First-principles data

Formula & Symmetry & Case & Method & Remark & Result \\
\hline
monoclinic HfO2 & P21/c & Sr on Hf's site next to a vacancy of O, on the O site with 3 Hf neighbours at a mean 2.08 Å, net spin 1 μB at charge +1 and 0 μB at charge 0 & HSE & one charge is never the lowest (negative U); from an extrapolated curve; such values missed their lab check & E$_{rel}$ (q = +1, from the q = 0 geometry) 1.15 eV; mean number of phonons emitted (Huang–Rhys factor) on relaxing in charge state +1 from the charge 0 geometry 33 \\
HI(ads) on Si-terminated t-WSi$_{2}$(112) (F precoverage = 14.5 nm⁻²) & - & supercell area of 1.24 nm² & optB88-vdW//rev-vdW-DF2 & the same calculation in rev-vdW-DF2 missed its lab check on clean surfaces; the surface itself rearranges; the layer rearranges into a lower form than its reference; an adsorbed state may be short-lived; the layer has a lower arrangement that the search missed; may include a further rebuilding of the surface & coverage-induced change in adsorption energy from the clean surface (positive if weaker) 0.05 eV \\
cubic BAs & F-43m & Na on B's site, charge -2, Na relaxed off the site, like an interstitial beside a vacancy, no free-carrier scattering, 1e20 defects/cm³ & PBEsol (partly with r²SCAN force constants) + T-matrix and Boltzmann transport & the same calculation in r2SCAN missed its lab check on dopants that give free carriers; from a small supercell, whose images affect the defect strongly; rough, as a distortion around the defect is nearly unstable & lattice thermal conductivity (LTC) at T = 200 K 118 W/mK; lattice thermal conductivity (LTC) at T = 400 K 75.9 W/mK; lattice thermal conductivity (LTC) at T = 600 K 61.1 W/mK \\
amorphous ternary oxide containing indium and gallium in a mole ratio of 3 to 1 & - & O atom (of a hydroxyl; neighbours In at 2.20 Å (which has 5 O), In at 2.24 Å (6 O), In at 2.27 Å (6 O); H at 1.017 Å; 1.02 Å from the defect) at an O vacancy holding two H (charge +2; as one H on metal and a hydroxyl; the missing O was bonded to 4 In; nearest metals In at 2.2 Å, In at 2.2 Å, In at 2.2 Å, In at 2.7 Å and In at 3.8 Å) & HSE06 on r²SCAN geometries & such values missed their lab check; a learned potential made the glass; the sign means little, as η is near 1 & C_Q(¹⁷O) 3.67 MHz; EFG asymmetry parameter η 0.88 \\
amorphous ternary oxide containing gallium and zinc in a mole ratio of 2 to 1 & - & O atom (bonded to 2 Ga and 1 Zn; 2.72 Å from the defect) at an O vacancy holding two H (charge +2; as one H on metal and a hydroxyl; the missing O was bonded to 2 Ga and 1 Zn; nearest metals Ga at 1.8 Å, Ga at 1.9 Å, Zn at 3.2 Å, Ga at 3.4 Å and Ga at 3.5 Å) & r²SCAN & such values missed their lab check; a learned potential made the glass & C_Q(¹⁷O) 4.85 MHz; EFG asymmetry parameter η 0.63 \\
monoclinic ZrO$_{2}$ & - & complex formed by a Ga dopant on a Zr site and a Nb dopant on a Zr site, charge -1, spin 1/2, about C1 symmetry, nucleus: Ga with 5 O at 1.93 to 2.09 Å, part of the defect, 3.15 Å from the atom with the most spin & DD-PBE0 on HSE06 geometries & the sign means little, as η is near 1 & e²qQ/h for ⁶⁹Ga 15.1 MHz \\
Cu-decorated Σ3 (111)[1$\bar{1}$0] STGB of BCC W & - & interstitial solute, 1.44×10¹⁴ atoms/cm² & PBEsol + Landauer transport & the same calculation in r2SCAN missed its lab check on pure metals' clean boundaries; may not be converged & impurity-induced excess boundary resistance (resistance × area) -0.21 fΩ m²; ASR (area-specific resistance) 1.21 fΩ m²; mean electron reflectance 52.8 %; G/A (Landauer) 0.4380 ×10¹⁵ S/m² \\
bare Al(111) & - & reaction Ti(NMe2)4 → Ti(NMe2)3* + NMe2* (dissociative adsorption), 1.10 nm² cell & r²SCAN+rVV10 & this method missed its lab check on barriers; a higher saddle may lie on the way; a lower path may exist; crowded by its periodic images; the saddle covers only part of the step; the saddle may be that of another motion & forward reaction barrier from the adsorbed state 0.50 eV; energy of the transition state above the separated reactants -0.81 eV; E$_{a}$,rev 0.22 eV; overall kinetic barrier (largest cumulative energy climb between any state and a later one) 0.50 eV \\
α-cristobalite SiO2(101) with 4.9 single silanols per nm² & - & surface O atom (bonded to H and Si, and to Al of the adsorbate; donating an H bond to O; 0.1 Å below the adsorbate-free surface's top heavy atom) beside intact adsorbed AlEt2Cl, coverage 0.61 per nm² & r²SCAN ΔSCF on r²SCAN+rVV10 geometries & its lab check passed, but had no case like this & O 1s core-level binding energy (CLBE, from the surface's pre-adsorption vacuum level, aligned to one measured peak) 539.56 eV; O 1s core-level shift with respect to the substrate line 1.59 eV; O 1s CLS in the initial-state approximation, relative to the substrate peak 1.43 eV; final-state component of the O 1s CLS (referenced to the substrate line) 0.16 eV \\
lanthanum on the hafnium site in an amorphous HfO$_{2}$/amorphous SiO$_{2}$ stack between TiN(001) electrodes with 1.7 excess oxygen atoms per nm² & - & 5.9 Å from the electrode's outer plane at interface 1 (with the amorphous HfO2), in the amorphous HfO2, at a site bonded to 7 O, 8.6×10¹³ per cm² & LAK & one site in one model; includes another atom's leaving its site & equilibrium defect charge state at the electrode's Fermi level -1 e; Bader electrons gained by the electrode from the defect -0.41; Bader partial charge of La 2.19 e \\
monolayer MoS2, with one top S in 16 missing & - & reaction H2 → H* + H* (dissociative adsorption), cell area 1.40 nm² & r²SCAN+rVV10 & a much lower form of the product may exist; a structure isn't fully relaxed; charges from the smooth valence density & total Bader charge of the atoms that came from the gas (after the step, with any gaseous product gone) -0.30 e \\
InGaZnO$_{4}$ & P2/m & complex formed by a Si dopant on a Ga site and a Ga vacancy defect, ordered-cation model, N↑ − N↓ equivalent to 1 μB at q = -1 and 0 μB at q = -2, q = -1 not in its lowest-energy configuration but a metastable one & DD-r²SCAN & one charge is never the lowest (negative U); such values missed their lab check & E$_{em}$ for electron capture at q = -1 (vertical, if radiative) 0.74 eV; E$_{opt}$ (vertical), electron photoionization to the conduction band from charge -2 3.08 eV; E$_{em}$ for hole capture at q = -2 (vertical, if radiative) 1.00 eV; Franck-Condon photoionization energy for hole release from charge -1 3.34 eV \\
amorphous SnO2 & - & reaction Sn-O + NH3 → Sn-NH2 + H-O of one molecule with one Sn-O bond, at one 2.04 Å bond picked for a low product, with the attacked Sn bonded to 6 O, and the leaving O to 2 Sn at an angle of 141° to the bond & r²SCAN+rVV10 & this method missed its lab check on reaction energies; a learned potential made the glass; other bonds change too; the search is unsure in glasses with a metal & Δ$_{r}$G at 25 °C and gas partial pressures of 1 bar each -0.31 eV; Δ$_{r}$G at 400 °C and gas partial pressures of 1 bar each 0.39 eV; Δ$_{r}$G at 900 °C and gas partial pressures of 1 bar each 1.31 eV \\
clean GaAs(110) & - & reaction Sb (adatom) + As (top layer) → Sb (top layer) + As (adatom) (incorporation of an adatom), 1.35 nm² cell & r²SCAN+rVV10 & - & Bader charge of Sb in the topmost layer -0.23 e \\
pristine (010) surface of β-Ga$_{2}$O$_{3}$ & - & ordered monolayer of the amine C18H39N (R-NH2 → RNH2*, R = octadecyl) & rev-vdW-DF2 & not checked against measurements; the uncoated surface has a lower, rebuilt form; a small difference, which magnifies errors; at one density or more, includes a rearrangement of the surface & incremental reaction energy per added molecule (1.46 → 2.91 nm⁻², negative if exothermic) -2.8 eV; incremental reaction energy per added molecule (2.91 → 4.37 nm⁻², negative if exothermic) -2.8 eV \\
rhombohedral Bi$_{2}$Te$_{3}$ & R$\bar{3}$m & Re dopant on a Bi site & r²SCAN+rVV10 & - & Bader charge of the Re atom in charge state +1 0.60 e; Bader charge of the Re atom in charge state 0 0.48 e \\
4H-SiC & - & complex formed by a B dopant on a Si site and interstitial F, 4H polytype, charge -1, spin 1/2, on the quasi-cubic site of Si, about C1 symmetry, nucleus: F with 1 B at 1.39 Å, part of the defect, 1.9 Å from the atom with the most spin & DD-PBE0 on HSE06 geometries & this charge is never the stable one & ¹⁹F isotropic hfc constant 1199 MHz; axial component b of the fluorine-19 hyperfine interaction (A∥ = a$_{iso}$ + 2b) 124 MHz; ∫(ρ↑ − ρ↓) dV over the atom's Voronoi cell 0.078 electrons \\
a Ge dangling bond (backed by three Ge) with added F near the interface of GeO2 on Ge(001) (model 2) & - & 2.3 Å into the Ge from interface 1 & r²SCAN & one site in one model; the site was built around H, so may be tight; a lower structure may be missing; not checked against measurements & E$_{bind}$ (E$_{F}$ at Ge VBM, relative to interstitial F at 8.8 Å depth in Ge, positive = bound) 1.90 eV; E$_{bind}$ w.r.t. interstitial F lying 8.8 Å into the Ge (mid-gap Fermi energy in Ge, positive for exothermic binding) 1.63 eV; BE vs. interstitial F at depth 8.8 Å in Ge (E$_{F}$ at Ge CB edge, positive = bound) 1.37 eV \\
reaction Hf(HCl)Cp(NH)Cl* → HfCp(NH)Cl* + HCl* on Hf/N-terminated HfN(100) & - & - & harmonic transition-state theory on rev-vdW-DF2 & this method missed its lab check on barriers; only an estimate, as no saddle converged; a reactant or product has no intact minimum & log10 of the forward rate constant in s⁻¹ at 200 °C 10.9; log10 of the forward rate constant in s⁻¹ at 300 °C 11.1; log10 of the forward rate constant in s⁻¹ at 400 °C 11.3 \\
clean Pt(111) surface & - & reacted HCl (split into Cl (on Pt) and H (on Pt)), at a coverage of 0.94/nm² & r²SCAN on r²SCAN+rVV10 geometries & other products may be lower & Φ_(surface+adsorbate) 5.59 eV \\
reactant complex of the gas-phase protolysis Cu(hfac)(cod) + CH3OH → Cu(CH3O)(cod) + Hhfac & - & singlet; Hhfac: hexafluoroacetylacetone (enol), cod: 1,5-cyclooctadiene, hfac: hexafluoroacetylacetonate & r²SCAN-D4//ωB97X-D3(BJ) & not checked against measurements & H − H(separated reactants) at 298 K -30.5 kJ mol⁻¹ \\
Ta$_{3}$B$_{4}$ & Immm & monocrystalline, zero surface specularity, mean over crystallographic orientations & PBEsol + a Boltzmann size-effect model & not checked against measurements; its bulk resistivity comes from a calculation that missed its lab check & electrical resistivity as a 5 nm thin film at 295 K 18.8 micro-ohm cm; electrical resistivity as a 10 nm thin film at 295 K 14.1 micro-ohm cm; electrical resistivity as a 20 nm thin film at 295 K 11.5 micro-ohm cm; electrical resistivity as a 50 nm thin film at 295 K 9.94 micro-ohm cm \\
OH⁻ cleavage of the Si–H bond of SiH(NH$_{2}$)$_{2}$–H in water, a hydrogen-rich nitride or polysilazane cluster model & - & explicit solvation by 3 further H2O, 1 mol dm⁻³ etchant, associative mechanism as an alternative to the lowest route found & DLPNO-CCSD(T)/CBS//B3LYP-D4 plus ωB97M-V/SMD solvation & this method missed its lab check & activation free energy at 25 °C (largest rise from the reactants or any earlier minimum) 73.0 kJ mol⁻¹ \\
TS1 for Si-O cleavage of SiF$_{3}$-OSi(OH)$_{3}$ (SiO$_{2}$ cluster model) by aqueous F⁻ & - & no further explicit waters, etchant at 1 mol/L, associative path; at this point: Si-F forms & ωB97M-V/SMD//B3LYP-D4 & - & Si-O Wiberg bond order (bond to the leaving group) 0.81; IAO charge on the central Si atom 2.13 e; IAO atomic charge on the departing O atom -1.03 e; WBI(Si–F, forming) 0.06 \\